r²SCAN run on tetragonal strontium titanate (I4/mcm), H–vacancy complex (H_{i}–V_{Ti}), charge -3, C1 but nearly Cs symmetry, local vibrational mode: the only one, mainly a stretch of O-H (remark: the perfect host has unstable modes in r2SCAN) finished: mode kinetic energy fraction on the defect H = 0.94, modal KE fraction (O neighbour, 0.97 Å from defect H) = 0.06, inclination to the c axis of the motion of the hydrogen atom in the defect = 87 degrees
r²SCAN run on Ga2O3 (amorphous), O atom (bonded to 3 Ga; 3.63 Å from the defect) at interstitial H (charge -1; as a hydroxyl; nearest metals Ga at 2.4 Å, Ga at 2.6 Å, Ga at 2.8 Å, Ga at 2.8 Å and Ga at 2.9 Å) (remark: such values missed their lab check; a learned potential made the glass; metals trap two of the electrons) finished: electric quadrupole coupling constant C_Q of the O-17 nucleus = 5.62 MHz, η (EFG) = 0.83